formula & space group & case & method & remark & result \\
\hline
Hf6CuTe2 & - & (10-10)-oriented slab, about 13 Å thick (on the ordered crystal's own axes), with Zr for the outermost Hf & PBEsol & doubtful: the cells may be in different spin or electronic states, so their differences needn't come from the stated change & density of states within about 0.2 eV of the Fermi energy 0.848 states/eV per atom \\
RuCo5Al6 (010) surface & Cmmm & 12.1 Å film & r2SCAN & - & vacuum work function 4.86 eV \\